First-principles data

Crystal, Case, Theory, Remark, Average high-frequency dielectric constant ε∞
strontium-doped tetragonal ZrO2 (space group P42/nmc) with Sr on 3.12% of its cation sites and compensating vacancies on 1.56% of its O sites, "in-plane lattice fixed to the polar phase's (111) plane at -2% biaxial strain, most stable orientation of this phase, one Zr31SrO63 special quasirandom structure", r2SCAN+rVV10, not checked against measurements, 5.01
"monoclinic ZrO2 of space group P21/c doped with Y (12.5% of cation sites) and Ge (6.25% of cation sites), compensated by vacancies on 3.12% of O sites", "relaxed lattice parameters and positions (zero stress), one Zr26Y4Ge2O62 SQS, no configurational averaging", DFT-PBEsol, not checked against measurements, 5.04
P21/c Hf0.5Zr0.5O2 with 6.25% of the cations replaced by Ti, "relaxed lattice parameters and positions (zero stress), one Hf15Zr15Ti2O64 SQS, no configurational averaging", DFT-HSE06, not checked against measurements, 4.47
polar orthorhombic (Pca21) HfO2 with Si on 3.12% of the cation sites and Ti on 3.12% of the cation sites, "stress-free, one quasi-random Hf30SiTiO64 cell", r2SCAN+rVV10, not checked against measurements, 4.75